First-principles data

Crystal & Symmetry & Method & Density ρ [g/cc] & E_hull (compound itself excluded from the hull) [meV/atom] & Cohesive energy per atom [eV per atom] & Total density of states (TDOS) at E_F [per eV per atom] \\
\hline
Pd2HgSb2 & Pmmn & r2SCAN+rVV10 & 10.17 & 32 & 3.36 & 0.38 \\